Relaxed structures from a DFT study of Ni on Si's site at the Si core of the Frank partial of vacancy type in SiC (P63mc)

They can include metastable forms and reference structures, such as a clean host or a free molecule. Learned potentials proposed many of the starting structures, and made any amorphous part.

The defect in the dipole's cell (C360NiSi359), relaxed in r2SCAN:
720
Lattice="15.9459 -19.0004 0.0069 16.0182 19.0004 0.1043 0 0 12.3107" pbc="T T T"
C 15.933 -9.074 0.032
Si 19.47 -8.44 0.046
C 14.193 -6.486 0.049
C 19.475 -6.554 0.066
Si 15.978 -5.931 0.064
Si 21.229 -5.877 0.069
C 16.026 -4.061 0.097
C 21.239 -4.016 0.087
C 10.707 -3.705 0.066
Si 17.788 -3.441 0.1
Si 22.976 -3.351 0.073
Si 12.546 -3.335 0.098
C 17.866 -1.568 0.134
C 23.088 -1.494 0.079
Si 16.128 -0.938 0.148
Si 21.339 -0.937 0.14
C 8.989 2.865 0.119
C 19.512 3.414 0.134
Si 21.273 3.967 0.12
Si 16.035 4.056 0.141
C 10.689 5.604 0.113
Si 7.117 5.746 0.066
C 21.286 5.834 0.093
C 16.012 5.929 0.116
Si 12.457 6.375 0.115
Si 17.772 6.569 0.107
C 7.127 7.653 0.064
C 12.467 8.254 0.095
C 17.769 8.46 0.087
Si 10.659 8.683 0.086
Si 15.992 9.076 0.088
C 10.662 10.565 0.065
C 12.689 -1.51 0.178
Si 10.978 -0.869 0.23
C 16.129 0.928 0.177
C 21.385 0.907 0.219
Si 14.392 1.55 0.198
Si 19.593 1.546 0.178
C 14.297 3.409 0.155
Si 10.734 3.746 0.15
C 11.043 0.919 0.288
Si 9.222 1.025 0.396
Si 6.356 0.231 1.227
C 7.997 -3.316 1.408
Si 4.458 -2.305 1.425
C 4.495 -0.357 1.353
Si 0.804 0.322 1.444
C 25.361 0.415 1.36
C 16.787 -16.753 1.482
C 18.619 -14.201 1.525
C 13.239 -14.028 1.513
Si 15.036 -13.484 1.522
Si 20.407 -13.519 1.55
C 15.044 -11.566 1.548
C 9.727 -11.078 1.532
Si 13.289 -10.813 1.544
C 7.943 -8.381 1.504
Si 11.513 -8.141 1.543
C 6.164 -5.672 1.479
Si 7.969 -5.221 1.464
C 2.631 -2.903 1.454
Si 24.229 -1.113 1.52
Si 27.262 0.521 1.497
C 6.35 2.285 1.482
Si 2.667 2.877 1.477
C 20.401 -11.589 1.574
Si 18.607 -10.998 1.563
C 18.596 -9.099 1.58
C 13.266 -8.924 1.559
C 23.925 -8.748 1.599
Si 16.828 -8.458 1.577
Si 22.117 -8.31 1.594
C 16.84 -6.569 1.6
C 22.116 -6.443 1.606
C 11.517 -6.261 1.558
Si 18.606 -5.941 1.608
Si 13.337 -5.83 1.59
Si 23.868 -5.723 1.603
C 18.64 -4.068 1.633
C 13.395 -3.982 1.633
C 23.848 -3.91 1.602
Si 15.178 -3.419 1.641
Si 20.389 -3.411 1.632
Si 9.815 -3.009 1.608
Si 25.494 -2.979 1.591
C 29.123 -2.948 1.586
C 30.924 -0.309 1.57
C 27.383 2.543 1.585
Si 29.202 3.033 1.595
Si 8.038 3.307 1.632
Si 23.896 3.794 1.583
C 8.029 5.218 1.618
C 23.939 5.646 1.595
C 18.646 5.926 1.645
Si 25.753 6.034 1.628
Si 9.777 6.097 1.644
Si 20.42 6.5 1.631
C 9.797 7.981 1.627
Si 7.982 8.373 1.604
C 15.122 8.422 1.631
C 20.42 8.385 1.617
Si 23.992 8.732 1.614
Si 13.328 8.942 1.629
Si 18.657 9.074 1.621
C 13.318 10.842 1.61
C 18.643 10.973 1.607
Si 11.509 11.304 1.6
Si 22.201 11.419 1.604
Si 16.859 11.63 1.607
C 11.493 13.225 1.585
C 16.843 13.552 1.591
Si 13.223 14.083 1.589
Si 18.64 14.172 1.582
Si 14.983 16.75 1.572
C 15.273 -1.555 1.684
C 20.474 -1.547 1.671
Si 13.547 -0.915 1.714
Si 18.724 -0.941 1.676
C 13.568 0.926 1.745
C 18.729 0.925 1.708
Si 16.977 1.561 1.704
C 11.68 3.321 1.7
C 22.11 3.349 1.672
C 16.905 3.436 1.679
Si 13.411 3.99 1.688
Si 18.652 4.05 1.67
C 13.372 5.841 1.657
Si 15.125 6.536 1.65
C 9.948 -1.178 1.798
Si 11.828 1.507 1.801
Si 22.216 1.504 1.844
C 8.764 -0.068 2.045
C 7.283 -0.559 2.613
Si 24.508 1.27 2.82
Si 7.18 -2.509 2.903
Si 3.57 0.305 2.928
C 14.049 -16.691 3.027
Si 15.879 -16.098 3.028
Si 8.846 -7.844 3.043
C 8.831 -5.946 3.021
Si 5.312 -4.946 3.011
C 5.346 -3.003 2.973
C 1.726 -0.326 2.973
C 3.588 2.237 3.007
Si 5.405 2.908 3.03
C 15.916 -14.172 3.057
Si 17.714 -13.557 3.068
Si 12.385 -13.291 3.057
C 17.717 -11.638 3.096
C 12.384 -11.378 3.076
Si 15.943 -10.969 3.092
Si 21.264 -10.888 3.122
Si 10.638 -10.559 3.071
C 15.934 -9.074 3.11
C 21.251 -9 3.128
C 10.601 -8.67 3.077
Si 14.177 -8.363 3.104
Si 19.472 -8.438 3.125
Si 24.8 -8.046 3.142
C 14.193 -6.486 3.127
C 19.479 -6.549 3.144
C 24.802 -6.177 3.14
Si 15.979 -5.93 3.142
Si 21.234 -5.87 3.146
Si 10.659 -5.568 3.096
Si 26.521 -5.266 3.136
C 10.707 -3.705 3.143
Si 22.993 -3.322 3.131
C 26.493 -3.333 3.131
Si 28.17 -2.341 3.115
C 23.161 -1.42 3.104
C 28.098 -0.273 3.083
Si 29.984 0.354 3.103
C 24.715 3.087 3.099
Si 26.557 3.331 3.135
C 5.383 4.871 3.082
Si 7.118 5.745 3.144
Si 23.076 6.329 3.141
C 7.127 7.653 3.142
C 23.076 8.205 3.149
C 10.665 10.563 3.143
C 21.304 10.847 3.144
C 15.975 10.979 3.148
Si 14.175 11.55 3.146
Si 19.538 11.586 3.143
C 14.149 13.489 3.132
C 19.529 13.506 3.125
Si 15.93 14.184 3.127
C 15.908 16.113 3.114
Si 17.731 16.749 3.097
C 16.026 -4.06 3.174
C 21.251 -4.002 3.161
Si 17.788 -3.44 3.176
Si 12.546 -3.335 3.176
C 17.864 -1.566 3.208
Si 16.127 -0.936 3.222
Si 21.359 -0.918 3.206
C 16.132 0.929 3.243
C 8.989 2.865 3.196
C 14.296 3.409 3.229
C 19.498 3.419 3.214
Si 10.734 3.746 3.228
Si 21.255 3.986 3.203
Si 16.034 4.055 3.215
C 26.605 5.255 3.153
C 10.689 5.604 3.191
C 21.278 5.847 3.174
C 16.012 5.928 3.191
Si 12.458 6.374 3.192
Si 17.772 6.569 3.181
C 12.469 8.252 3.172
C 17.769 8.461 3.163
Si 10.661 8.681 3.163
Si 21.321 8.956 3.153
Si 15.992 9.076 3.165
C 12.688 -1.51 3.254
Si 10.978 -0.869 3.307
C 21.291 0.913 3.333
Si 19.551 1.548 3.267
Si 14.393 1.55 3.269
C 11.042 0.919 3.365
Si 9.222 1.025 3.474
Si 6.355 0.231 4.305
C 4.495 -0.357 4.432
C 25.26 0.455 4.446
Si 7.969 -5.222 4.542
C 7.998 -3.316 4.486
C 2.63 -2.903 4.532
Si 4.458 -2.306 4.502
Si 0.792 0.322 4.523
C 16.783 -16.754 4.562
C 18.617 -14.202 4.604
C 13.233 -14.038 4.592
Si 15.032 -13.489 4.6
Si 20.406 -13.52 4.628
C 15.041 -11.57 4.625
C 9.73 -11.096 4.604
Si 18.607 -10.999 4.641
Si 13.285 -10.821 4.62
C 13.264 -8.928 4.636
C 7.945 -8.383 4.581
Si 11.514 -8.142 4.621
C 11.518 -6.261 4.636
C 6.165 -5.673 4.557
Si 24.224 -1.109 4.619
C 30.896 -0.308 4.648
Si 27.187 0.534 4.597
C 6.349 2.285 4.56
Si 2.664 2.876 4.556
C 20.4 -11.591 4.653
C 18.596 -9.099 4.658
C 23.924 -8.752 4.678
Si 16.828 -8.458 4.655
Si 22.117 -8.31 4.671
C 16.841 -6.569 4.678
C 22.116 -6.442 4.682
Si 18.607 -5.94 4.685
Si 13.337 -5.83 4.668
Si 23.865 -5.717 4.676
C 18.641 -4.066 4.708
C 13.394 -3.981 4.71
C 23.842 -3.895 4.672
Si 15.177 -3.418 4.717
Si 20.392 -3.409 4.706
Si 9.816 -3.009 4.686
Si 25.495 -2.978 4.673
C 29.11 -2.936 4.663
C 20.483 -1.548 4.735
Si 18.723 -0.941 4.747
C 27.368 2.52 4.668
Si 29.191 3.024 4.675
Si 8.038 3.307 4.71
C 22.092 3.358 4.748
Si 23.881 3.794 4.653
Si 18.638 4.056 4.746
C 8.029 5.218 4.696
C 23.934 5.643 4.669
C 13.373 5.84 4.734
C 18.64 5.931 4.723
Si 25.755 6.005 4.692
Si 9.778 6.096 4.722
Si 15.126 6.535 4.728
Si 20.412 6.512 4.707
C 9.798 7.98 4.705
Si 7.982 8.371 4.683
C 15.124 8.421 4.708
C 20.416 8.393 4.694
Si 23.994 8.728 4.689
Si 13.329 8.94 4.707
Si 18.654 9.077 4.699
C 13.319 10.839 4.688
C 18.641 10.975 4.685
Si 11.511 11.298 4.681
Si 22.201 11.417 4.681
Si 16.858 11.631 4.684
C 11.496 13.215 4.67
C 16.842 13.553 4.668
Si 13.219 14.085 4.668
Si 18.639 14.172 4.66
Si 14.974 16.752 4.651
C 15.27 -1.553 4.759
Si 13.545 -0.914 4.79
C 13.569 0.927 4.819
C 18.689 0.925 4.789
Si 16.954 1.561 4.784
C 11.68 3.322 4.778
C 16.894 3.438 4.757
Si 13.411 3.989 4.765
C 9.949 -1.178 4.876
Si 11.829 1.507 4.877
Si 22.161 1.512 4.923
C 8.764 -0.068 5.123
C 7.283 -0.559 5.69
Si 24.462 1.266 5.937
Si 7.18 -2.509 5.981
C 1.72 -0.327 6.048
Si 3.567 0.304 6.005
C 14.036 -16.695 6.108
Si 15.87 -16.101 6.108
C 15.911 -14.175 6.135
Si 17.711 -13.559 6.146
Si 12.38 -13.3 6.135
Si 10.637 -10.565 6.144
Si 8.846 -7.846 6.121
C 8.831 -5.947 6.099
Si 5.313 -4.947 6.089
C 5.347 -3.003 6.05
C 3.586 2.236 6.086
Si 5.404 2.907 6.109
C 17.715 -11.64 6.173
C 12.381 -11.384 6.154
Si 15.94 -10.972 6.169
Si 21.263 -10.888 6.199
C 15.933 -9.076 6.187
C 21.25 -9 6.205
C 10.6 -8.674 6.152
Si 14.176 -8.366 6.18
Si 19.471 -8.439 6.202
Si 24.799 -8.046 6.217
C 19.477 -6.551 6.221
C 14.192 -6.488 6.204
C 24.8 -6.178 6.212
Si 15.978 -5.931 6.219
Si 21.233 -5.872 6.223
Si 10.659 -5.568 6.174
Si 26.519 -5.269 6.217
C 21.246 -4.006 6.237
C 10.707 -3.705 6.221
Si 22.985 -3.325 6.208
C 26.487 -3.339 6.213
Si 28.156 -2.341 6.204
C 23.14 -1.424 6.183
C 28.043 -0.275 6.184
Si 29.956 0.352 6.19
C 24.692 3.087 6.179
Si 26.539 3.318 6.216
C 5.383 4.87 6.16
C 26.598 5.244 6.23
Si 7.117 5.745 6.222
C 21.271 5.861 6.246
Si 23.07 6.338 6.213
C 7.127 7.652 6.22
C 23.075 8.21 6.224
C 12.469 8.251 6.25
C 17.769 8.462 6.242
Si 10.661 8.68 6.242
Si 21.32 8.958 6.231
Si 15.992 9.076 6.244
C 10.664 10.562 6.223
C 21.303 10.848 6.222
C 15.975 10.978 6.226
Si 14.175 11.55 6.223
Si 19.538 11.586 6.22
C 14.148 13.488 6.208
C 19.529 13.506 6.202
Si 15.929 14.184 6.204
C 15.905 16.113 6.189
Si 17.729 16.748 6.174
C 16.024 -4.061 6.25
Si 17.786 -3.441 6.251
Si 12.546 -3.334 6.253
C 17.857 -1.568 6.279
C 12.689 -1.509 6.333
Si 16.122 -0.935 6.297
Si 21.341 -0.922 6.279
C 16.118 0.93 6.325
Si 14.385 1.551 6.348
Si 19.513 1.552 6.337
C 8.99 2.865 6.274
C 14.293 3.41 6.309
C 19.482 3.423 6.288
Si 10.735 3.745 6.306
Si 21.233 4.005 6.271
Si 16.031 4.057 6.295
C 10.69 5.604 6.269
C 16.011 5.929 6.27
Si 12.459 6.374 6.27
Si 17.771 6.571 6.261
Si 10.979 -0.869 6.385
C 11.045 0.919 6.443
C 21.24 0.91 6.397
Si 9.224 1.025 6.551
Si 6.356 0.231 7.381
C 4.495 -0.358 7.507
C 16.778 -16.756 7.64
C 6.164 -5.673 7.635
Si 7.969 -5.222 7.62
C 7.998 -3.316 7.564
C 2.63 -2.904 7.608
Si 4.458 -2.306 7.579
Si 0.787 0.32 7.599
C 25.218 0.446 7.594
C 6.35 2.285 7.637
Si 2.661 2.875 7.634
C 18.616 -14.203 7.681
C 13.226 -14.042 7.672
Si 15.027 -13.493 7.679
Si 20.405 -13.52 7.706
C 15.039 -11.573 7.702
C 20.4 -11.59 7.73
C 9.729 -11.091 7.679
Si 18.606 -11 7.718
Si 13.284 -10.822 7.697
C 18.595 -9.1 7.735
C 13.264 -8.929 7.712
Si 16.827 -8.46 7.732
C 7.944 -8.384 7.659
Si 22.117 -8.311 7.748
Si 11.513 -8.143 7.696
C 11.518 -6.262 7.712
Si 13.337 -5.83 7.745
Si 23.865 -5.724 7.749
C 23.839 -3.91 7.743
C 29.112 -2.95 7.737
Si 24.189 -1.126 7.713
C 30.891 -0.312 7.723
Si 27.152 0.524 7.747
Si 23.857 3.823 7.715
C 23.925 5.662 7.741
C 16.843 13.552 7.744
Si 13.219 14.084 7.744
Si 18.639 14.172 7.737
Si 14.97 16.748 7.727
C 23.924 -8.749 7.757
C 16.838 -6.571 7.755
C 22.114 -6.444 7.759
Si 18.603 -5.943 7.763
C 18.633 -4.071 7.785
C 13.394 -3.981 7.788
Si 15.178 -3.418 7.796
Si 20.38 -3.417 7.779
Si 9.816 -3.009 7.763
Si 25.485 -2.979 7.752
C 15.273 -1.553 7.839
C 20.45 -1.558 7.796
Si 18.705 -0.94 7.819
C 27.351 2.514 7.761
Si 29.178 3.017 7.76
Si 8.038 3.307 7.787
C 16.892 3.439 7.837
C 22.066 3.387 7.805
Si 13.411 3.99 7.845
Si 18.638 4.057 7.828
C 8.029 5.217 7.774
C 13.373 5.84 7.813
C 18.641 5.931 7.803
Si 25.749 6.013 7.766
Si 9.777 6.096 7.8
Si 15.126 6.536 7.807
Si 20.415 6.509 7.791
C 9.797 7.98 7.783
Si 7.982 8.373 7.761
C 15.123 8.422 7.787
C 20.418 8.391 7.776
Si 23.992 8.727 7.767
Si 13.328 8.941 7.785
Si 18.655 9.076 7.778
C 13.318 10.841 7.765
C 18.642 10.974 7.763
Si 11.508 11.302 7.762
Si 22.201 11.417 7.759
Si 16.858 11.631 7.761
C 11.491 13.222 7.754
Si 13.547 -0.914 7.869
C 13.569 0.927 7.902
C 18.671 0.926 7.868
Si 22.091 1.541 7.94
Si 16.943 1.562 7.864
C 11.68 3.321 7.857
C 9.949 -1.178 7.954
Si 11.829 1.507 7.957
C 8.765 -0.068 8.2
C 7.283 -0.559 8.767
Si 24.266 1.348 8.921
C 5.346 -3.003 9.128
Si 7.18 -2.509 9.058
C 1.725 -0.327 9.121
Si 3.568 0.304 9.08
C 14.027 -16.703 9.19
Si 15.865 -16.105 9.187
C 15.909 -14.177 9.213
Si 17.71 -13.56 9.223
Si 12.377 -13.295 9.214
C 12.381 -11.38 9.233
Si 15.941 -10.971 9.245
Si 10.636 -10.562 9.221
C 10.599 -8.672 9.229
Si 8.846 -7.845 9.198
C 8.831 -5.947 9.176
Si 5.312 -4.947 9.166
C 23.061 -1.494 9.219
C 3.587 2.236 9.162
Si 5.404 2.907 9.185
C 24.677 3.118 9.224
C 5.383 4.87 9.237
Si 17.73 16.748 9.249
C 17.715 -11.64 9.251
Si 21.264 -10.887 9.278
C 15.933 -9.075 9.264
C 21.251 -8.998 9.284
Si 14.177 -8.364 9.256
Si 19.469 -8.441 9.28
Si 24.798 -8.039 9.298
C 19.473 -6.555 9.299
C 14.192 -6.487 9.281
C 24.798 -6.166 9.294
Si 15.978 -5.931 9.297
Si 21.226 -5.878 9.3
Si 10.659 -5.569 9.251
Si 26.513 -5.25 9.3
C 16.025 -4.061 9.329
C 21.232 -4.019 9.313
C 10.707 -3.705 9.298
Si 17.787 -3.441 9.332
Si 22.964 -3.351 9.27
Si 12.546 -3.335 9.331
C 26.478 -3.308 9.298
Si 28.169 -2.335 9.28
Si 21.3 -0.937 9.33
C 28.088 -0.352 9.281
Si 29.951 0.335 9.282
Si 26.511 3.344 9.282
C 26.591 5.265 9.305
C 10.689 5.604 9.347
Si 7.117 5.745 9.299
C 21.277 5.849 9.335
C 16.012 5.929 9.35
Si 23.075 6.331 9.3
Si 12.458 6.375 9.348
Si 17.772 6.57 9.341
C 7.126 7.653 9.298
C 23.077 8.206 9.306
C 12.468 8.253 9.328
C 17.77 8.461 9.321
Si 10.659 8.682 9.319
Si 21.321 8.957 9.312
Si 15.992 9.076 9.322
C 10.662 10.564 9.3
C 21.304 10.847 9.3
C 15.975 10.978 9.304
Si 14.176 11.55 9.3
Si 19.538 11.586 9.298
C 14.151 13.487 9.284
C 19.529 13.506 9.279
Si 15.931 14.183 9.28
C 15.909 16.111 9.263
C 17.863 -1.567 9.364
C 12.69 -1.51 9.411
Si 16.126 -0.936 9.38
C 16.125 0.93 9.413
C 21.223 0.902 9.442
Si 19.509 1.549 9.41
Si 14.389 1.55 9.432
C 8.99 2.865 9.352
C 14.295 3.41 9.389
C 19.491 3.42 9.37
Si 10.734 3.746 9.384
Si 21.25 3.989 9.357
Si 16.033 4.056 9.376
Si 10.979 -0.869 9.463
C 11.044 0.919 9.522
Si 9.223 1.025 9.63
Si 6.356 0.231 10.459
C 7.997 -3.316 10.641
C 4.495 -0.357 10.585
C 16.785 -16.756 10.715
C 13.23 -14.03 10.75
C 7.944 -8.382 10.737
C 6.164 -5.673 10.712
Si 7.969 -5.221 10.697
C 2.631 -2.903 10.686
Si 4.458 -2.306 10.656
Si 0.8 0.318 10.672
C 23.976 0.752 10.692
C 6.35 2.285 10.715
Si 2.665 2.876 10.709
C 18.617 -14.202 10.758
Si 15.031 -13.489 10.755
Si 20.406 -13.52 10.783
C 15.041 -11.569 10.78
C 20.4 -11.59 10.807
C 9.727 -11.084 10.757
Si 18.606 -11 10.796
Si 13.288 -10.814 10.773
C 18.595 -9.101 10.813
C 13.265 -8.924 10.788
C 23.924 -8.748 10.833
Si 16.827 -8.459 10.809
Si 22.12 -8.303 10.827
Si 11.513 -8.142 10.774
C 16.839 -6.57 10.833
C 22.121 -6.43 10.838
C 11.517 -6.261 10.79
Si 18.604 -5.943 10.841
Si 13.337 -5.83 10.822
Si 23.873 -5.69 10.83
C 23.85 -3.854 10.826
Si 9.816 -3.009 10.841
C 29.124 -2.955 10.813
Si 25.485 -2.866 10.823
Si 23.953 -1.076 10.79
C 30.924 -0.316 10.795
Ni 27.332 0.677 10.843
Si 29.174 3.017 10.838
Si 23.894 3.79 10.811
C 23.934 5.641 10.833
Si 25.751 6.024 10.849
Si 7.981 8.374 10.838
Si 23.993 8.73 10.846
C 13.318 10.841 10.843
C 18.643 10.974 10.841
Si 11.509 11.304 10.836
Si 22.201 11.418 10.837
Si 16.859 11.631 10.839
C 11.496 13.221 10.824
C 16.843 13.552 10.822
Si 13.224 14.083 10.821
Si 18.64 14.172 10.815
Si 14.982 16.745 10.803
C 18.637 -4.069 10.865
C 13.395 -3.982 10.866
Si 15.178 -3.419 10.874
Si 20.387 -3.416 10.863
C 15.273 -1.554 10.918
C 20.474 -1.552 10.895
Si 13.547 -0.915 10.948
Si 18.72 -0.943 10.908
Si 22.176 1.456 10.939
C 27.308 2.663 10.867
Si 8.038 3.307 10.865
C 11.68 3.321 10.934
C 22.12 3.314 10.886
C 16.9 3.437 10.917
Si 13.411 3.99 10.923
Si 18.646 4.052 10.908
C 8.029 5.218 10.851
C 13.372 5.841 10.891
C 18.644 5.928 10.883
Si 9.777 6.097 10.877
Si 15.126 6.536 10.885
Si 20.418 6.505 10.871
C 9.797 7.981 10.86
C 15.123 8.422 10.865
C 20.419 8.388 10.854
Si 13.328 8.942 10.863
Si 18.656 9.075 10.856
C 9.949 -1.178 11.031
C 13.569 0.927 10.981
C 18.705 0.923 10.96
Si 11.829 1.507 11.035
Si 16.963 1.56 10.951
C 8.764 -0.068 11.278
C 7.283 -0.559 11.845
Si 25.092 1.321 12.036
Si 7.18 -2.509 12.136
Si 5.312 -4.946 12.244
C 5.346 -3.002 12.206
C 1.729 -0.326 12.202
Si 3.57 0.304 12.159
C 3.588 2.237 12.239
C 14.047 -16.696 12.259
Si 15.876 -16.099 12.259
C 15.915 -14.172 12.289
Si 17.713 -13.557 12.3
Si 12.393 -13.271 12.294
C 17.717 -11.638 12.329
C 12.39 -11.364 12.31
Si 15.943 -10.969 12.323
Si 10.637 -10.559 12.302
C 10.6 -8.67 12.308
Si 14.177 -8.363 12.335
Si 8.846 -7.844 12.276
C 8.831 -5.946 12.254
Si 10.659 -5.568 12.329
C 26.486 -3.3 12.35
Si 28.189 -2.336 12.347
C 28.181 -0.334 12.345
Si 30 0.341 12.33
Si 5.405 2.908 12.263
C 24.731 3.099 12.347
C 5.383 4.871 12.314
C 15.911 16.111 12.344
Si 17.733 16.749 12.329
Si 21.264 -10.886 12.354
C 21.251 -8.997 12.359
Si 24.798 -8.037 12.37
C 24.799 -6.164 12.367
Si 26.516 -5.246 12.36
Si 26.566 3.444 12.394
C 26.604 5.322 12.407
Si 23.079 6.329 12.377
C 23.078 8.205 12.384
Si 21.323 8.956 12.388
C 21.304 10.847 12.378
C 15.976 10.978 12.382
Si 14.176 11.55 12.379
Si 19.538 11.586 12.376
C 14.151 13.487 12.364
C 19.529 13.506 12.357
Si 15.932 14.183 12.36
